Simulation summary

Q: What does LAK on r2SCAN geometries give for an In atom (neighbours O at 2.08, 2.11, 2.17, 2.18, 2.26 and 2.28 Å; nearest metal In at 3.09 Å; 2.71 Å from the defect) at interstitial H (charge +1; as a hydroxyl; nearest metals In at 2.7 Å, In at 2.8 Å, Zn at 2.9 Å, Zn at 2.9 Å and Ga at 3.1 Å) in amorphous In-Ga-Zn-O (In:Ga:Zn = 1:1:2) (remark: such values missed their lab check, which had only other elements; a learned potential made the glass)?
A: The C_Q(¹¹⁵In) is -98 MHz and the asymmetry η$_{Q}$ of the quadrupole coupling tensor is 0.53.

Task: estimate the transition-state theory with Eckart tunneling on ωB97M-V//ωB97X-D3(BJ) result for the gas-phase reaction SiCl$_{2}$(NH$_{2}$)$_{2}$ + NH$_{3}$ → SiCl(NH$_{2}$)$_{3}$ + HCl (remark: this method missed its lab check on rates).
Answer: log₁₀[k$_{∞}$(100 °C)/(cm³ molec⁻¹ s⁻¹)] -15.5, log₁₀[k$_{∞}$(200 °C)/(cm³ molec⁻¹ s⁻¹)] -15.1, log₁₀[k$_{∞}$(300 °C)/(cm³ molec⁻¹ s⁻¹)] -14.9 and log₁₀[k$_{∞}$(400 °C)/(cm³ molec⁻¹ s⁻¹)] -14.7

Task: estimate the ωB97M-V/SMD//B3LYP-D4 result for the scission by aqueous OH⁻ of the Sn–N bond in a SnF$_{3}$-NHSn(OH)$_{3}$ cluster modeling the oxidized surface of tin nitride (3 further explicit waters, etchant at 1 mol/L, hydrolysis) (remark: this method missed its lab check; rough, as its top isn't a saddle; the metal has fewer neighbors than in many solids, so may react far more easily than its film; the metal may hold too few waters; ωB97M-V's barriers on metals are below measured ones; forms with a further bridge, which can be much lower, were left out).
Answer: gas-phase electronic energy term in the Gibbs free energy barrier ΔG‡ at 25 °C 63.3 kJ/mol, contribution of implicit solvation to the free energy of activation at 25 °C 31.7 kJ/mol, ΔZPVE term in ΔG‡ (25 °C) -1.6 kJ/mol, thermal contribution to the activation enthalpy (excluding zero-point energy) at 25 °C 0.9 kJ/mol and ΔG‡ − ΔH‡ at 25 °C (entropic term, −TΔS‡) -2.8 kJ/mol

Task: estimate the PBEsol at r2SCAN's lattice result for H$_\text{i}$–H$_\text{i}$ in rhombohedral perovskite LaAlO$_{3}$ (charge +2, Ci symmetry, local vibrational mode: the 2nd highest of 5, shared by the defect's H and H).
Answer: mode frequency (harmonic) 3113 1/cm

Task: estimate the r2SCAN+rVV10 result for HfO$_{2}$:Ce (Pca2₁, Ce on 12.5% of cation sites) ((001) film at -2% biaxial strain, one quasi-random Hf28Ce4O64 cell, single domain, axis 1 the long one and 3 along the polarization as counted from fluorite).
Answer: frozen-ion piezoelectric constant e33 0.66 C m⁻², internal-strain part of the piezoelectric stress constant e33 -1.59 C m⁻² and clamped-ion elastic modulus C33 458 GPa

Q: What does r2SCAN+rVV10 give for a free-standing (10$\bar{1}$1) film of hexagonal La$_{2}$O$_{3}$, space group P-3m1, 6 cation layers thick (indexed on a 3.9 × 3.9 × 6.1 Å cell, 2×1 cell, with 5 H2O taken up on each face per 55 Å² cell) (remark: not checked against measurements)?
A: The ECoN in cation layer 1 from the surface (mean of both sides) is 6.7, the ECoN in cation layer 2 from the surface (mean of both sides) is 6.2 and the ECoN in cation layer 3 from the surface (mean of both sides) is 5.8.

Q: What does DFT-r2SCAN give for a Ga atom (bonded to 5 O; to 6 O without the defect; 2.07 Å from the defect) at an O vacancy (charge +2; the missing O was bonded to 1 In and 3 Ga; nearest metals Ga at 2.1 Å, Ga at 2.2 Å, Ga at 2.3 Å, In at 2.5 Å and Ga at 3.1 Å) in amorphous In-Ga-Zn-O (In:Ga:Zn = 1:4:1) (remark: such values missed their lab check; a learned potential made the glass; includes a lasting rearrangement of the glass)?
A: The ⁷¹Ga quadrupolar coupling constant C_Q is -16.8 MHz and the asymmetry η$_{Q}$ of the quadrupole coupling tensor is 0.63.

Task: estimate the r2SCAN with semicore states result for a Zn atom (bonded to 4 O at 1.88 to 2.26 Å) in gallium zinc oxide (amorphous, 1 Ga per 2 Zn) (defect-free, quenched sample 5) (remark: such values missed their lab check; a learned potential made the glass).
Answer: ⁶⁷Zn quadrupole coupling constant (C_Q) 38.4 MHz

Q: What does DFT-r2SCAN give for Mg$_\text{Ga}$–V$_\text{Ga}$ in beta-Ga$_{2}$O$_{3}$ (C2/m, monoclinic) (on the Ga site with 4 O neighbours at a mean 1.84 Å and the Ga site with 6 O neighbours at a mean 2.00 Å, net spin 2 μB at charge -2 and 1 μB at charge -3, in a metastable form at charge -2) (remark: the pair isn't bound at some charges; an unsure charge correction; the host also self-traps holes; its two charges lie on unlike sites; such energies were too low in their lab check)?
A: The vertical PL energy, valence band hole captured by the defect at q = -3 is 0.50 eV and the vertical hole photoionization energy of the defect in charge state -2 is 2.15 eV.

Task: estimate the HISS result for the oxygen vacancy with an added hydrogen atom near the interface of amorphous HfO$_{2}$ deposited on monolayer WS$_{2}$ (1.1 Å into the amorphous HfO2 from interface 1) (remark: one site in one model; a metastable level in HSE06; the passivant doesn't stay bonded at the defect; the same calculation in HSE06 missed its lab check).
Answer: ε(+2/+1) − E$_{VBM}$ (monolayer WS$_{2}$) 0.13 eV

Q: What does r2SCAN+rVV10 on rev-vdW-DF2 geometries give for an ordered monolayer of the aminosilane C12H29NSi (O-H* + R-SiMe2(NMe2) → O-SiMe2R* + HNMe2, R = octyl) on hydroxylated monoclinic HfO2(001), with 7.6 bridging OH per nm² (2.53 molecules per nm², 2 per cell) (remark: this kind of calculation missed its lab check; such changes were mostly too negative)?
A: The coating-induced vacuum level shift without band bending is -0.35 eV.

Task: estimate the RPBE//r2SCAN+rVV10 result for the etch step (*O)SiF3 + Cl2(g) → *OCl + SiClF3(g) (Cl2 breaking the last Si-O back bond; once the site has reacted with 2 HF) on amorphous SiO$_{2}$ with a surface OH concentration of 4.1 × 10¹⁴ cm⁻² (at the Si that starts bonded to F at 1.56, F at 1.57, F at 1.57 and O at 1.60 Å, whose 1.60 Å bond breaks, 1.45 nm² cell) (remark: not checked against measurements; one patch of a glass that a learned potential made; one site of one small amorphous model; the surface is metastable, as it has a lower form).
Answer: adsorption energy E$_{ads}$ before reaction (negative = exothermic) 0.13 eV, energy of reaction for infinitely separated reactants and products 1.17 eV, net energy change from separated reactants to separated products at the best site located 1.14 eV, energy change on forming the adsorbed products from the separated reactants 1.70 eV and desorption energy of the gas-phase product -0.53 eV

Q: What does HSE06 on r2SCAN geometries give for an O atom (neighbours Ga at 1.87 Å (which has 4 O), Ga at 1.90 Å (5 O), In at 2.16 Å (3 O); 2.65 Å from the defect) at an O vacancy with one H 2.3 Å away (charge 0; as H on metal; the missing O was bonded to 2 In and 1 Ga; the metals nearest to the vacant site are Ga at 1.7 Å, In at 1.8 Å, In at 2.5 Å, Ga at 2.9 Å and Zn at 3.1 Å) in amorphous In-Ga-Zn-O (In:Ga:Zn = 2:3:1) (remark: a learned potential made the glass; this form is never the stable one in HSE06)?
A: The s-orbital spin population in the atom's PAW sphere is 0.007 electrons and the p component of the local spin magnetization in the PAW sphere is 0.034 electrons.

Q: What does r2SCAN on r2SCAN+rVV10 geometries give for reacted H2S (split into SH (on Al) and H (on O)) on pristine (1$\bar{1}$02) facet of α-phase Al$_{2}$O$_{3}$ (coverage 0.82 per nm²) (remark: other products may be lower)?
A: The adsorbate-induced vacuum level shift relative to the adsorbate-free surface is 0.40 eV.

Task: estimate the HSE06 on r2SCAN+rVV10 geometries result for tetragonal (P42/nmc) ZrO2 with Sr on 6.25% of the cation sites and compensating vacancies on 3.12% of the O sites (clamped to the polar phase's (111) plane at -2% biaxial strain, in its own lowest orientation, one quasi-random Zr30Sr2O62 cell) (remark: not checked against measurements).
Answer: top of the occupied states relative to that of the polar orthorhombic Pca2_1 film, anion-aligned -0.05 eV and conduction-band-minimum shift from the polar Pca21 film's value, anion-aligned 0.33 eV

Q: What does TASK on r2SCAN geometries give for BAs (F-43m) at a substitutional S doping level of 5.7×10²⁰ cm⁻³ (As-site dopant fraction x = 1.56%) (periodic array of neutral dopants, at the undoped r2SCAN lattice, no spin-orbit coupling) (remark: not checked against measurements)?
A: The energy shift on doping of the lowest component of the split conduction band minimum is -0.088 eV, the spectral weight of the lowest CBM-derived level is 80 %, the energy of the second-lowest split conduction-band-edge level in the doped crystal relative to the undoped edge is -0.034 eV and the Bloch spectral weight of the next-to-lowest level of the split CB edge is 15 %.

Task: estimate the HSE06 ΔSCF result for an As atom (bonded to 1 Si at 2.34 Å, 1 Ga at 2.53 Å and 1 In at 2.72 Å; bonded to the added Si; 0.6 Å into the In0.5Ga0.5As from the interface) at a Ga dangling bond (backed by three As) with Si in place of the Ga (charge +2; 1.4 Å into the In0.5Ga0.5As from the interface) in a stack of Al$_{2}$O$_{3}$/In$_{0.5}$Ga$_{0.5}$As(110) (remark: atoms' shifts narrowly missed their lab check; one small model of the interface; the alloy is an ordered stand-in).
Answer: As 3d core-level shift relative to the same atom in the defect-free structure 1.13 eV

Task: estimate the r2SCAN+rVV10 result for the reaction SnCl2(g) + H* → SnHCl2* (insertion in a surface bond) at a surface Ge atom on H-covered Ge(111) (1.25 nm² cell).
Answer: zero-point vibrational contribution to the activation energy out of the adsorbed precursor state -0.03 eV, ZPE correction to the transition state energy, referenced to the separated reactants -0.04 eV, ZPE shift of the initial-state adsorption energy (before reaction) 0.00 eV and ZPE(product) − ZPE(separated reactants) 0.01 eV

Q: What does LAK on r2SCAN geometries give for an O atom (bonded to 2 In and 1 Ga; 2.74 Å from the defect) at interstitial H (charge -1; as H on metal; nearest metals In at 1.7 Å, Ga at 2.4 Å, Ga at 2.9 Å, In at 2.9 Å and In at 3.2 Å) in amorphous In-Ga-Zn-O (In:Ga:Zn = 3:1:1) (remark: such values missed their lab check; a learned potential made the glass; usually not the lowest form at this charge)?
A: The ¹⁷O QCC (C_Q) is -3.09 MHz.

Q: What does HSE06 on r2SCAN geometries give for an O atom (bonded to 1 In and 4 Zn; 3.49 Å from the defect) at interstitial H (charge +1; as a hydroxyl; nearest metals Zn at 2.2 Å, Zn at 2.3 Å, Zn at 2.5 Å, Zn at 2.8 Å and Zn at 2.9 Å) in indium zinc oxide (amorphous, 1 In per 5 Zn) (remark: such values missed their lab check; a learned potential made the glass; the sign means little, as η is near 1)?
A: The ¹⁷O QCC (C_Q) is -3.03 MHz.

Task: estimate the DD-PBE0 on HSE06 geometries result for Mg$_\text{Si}$–Mg$_\text{Si}$ in 4H-SiC (4H polytype, charge 0, spin 2, on the hexagonal site of Si and the quasi-cubic site of Si, about C1 symmetry, nucleus: Si with 4 C at 1.82 to 1.89 Å, 1.82 Å from the atom with the most spin) (remark: a state with opposed spins is lower; the ground state is unsure).
Answer: integrated spin magnetization in the atom's Voronoi volume 0.015 electrons

Task: estimate the rev-vdW-DF2 result for SiH$_{4}$ on Si-precovered (14.4 Si/nm²) Ru/Si-terminated CsCl-type RuSi(110) (0.97 nm² cell) (remark: this method missed its lab check on clean surfaces; an adsorbed state may be short-lived; it may split as it lands; it binds differently on the clean surface).
Answer: adsorption energy relative to that on the clean surface (positive = destabilized) 1.35 eV

Task: estimate the ωB97X-D3(BJ) result for the gas-phase ligand-exchange reaction IrF$_{6}$ + GeH$_{4}$ → IrHF$_{5}$ + GeH$_{3}$F.
Answer: Ir-H bond length in the first product (bond formed by the reaction) 1.59 Å, MBO of the newly formed Ir–H bond in product 1 0.88, charge on Ir in the first product from Hirshfeld population analysis 0.77 e, Ge–F internuclear separation for the new bond in the second-listed product 1.75 Å, Mayer bond order between the newly bonded Ge and F atoms in the second product 0.92 and Hirshfeld charge of the germanium atom in the second product 0.41 e

Task: estimate the LAK on r2SCAN+rVV10 geometries result for 2H-MoS$_{2}$ (P63/mmc) substitutionally doped with zirconium to 3.7×10²⁰ cm⁻³ (2% of the molybdenum sites) (bulk layered crystal, periodic array of neutral dopants, at the undoped r2SCAN+rVV10 lattice, no spin-orbit coupling) (remark: not checked against measurements; its carriers just fill a band of the ordered array, and might be free in a random alloy).
Answer: energy shift upon doping of the lowest component of the split valence band maximum -0.423 eV, spectral weight of the lowest sublevel of the split valence band edge 12 %, energy shift upon doping of the second-lowest component of the split valence band maximum 0.089 eV and spectral weight carried by the second-lowest component of the split valence band maximum 86 %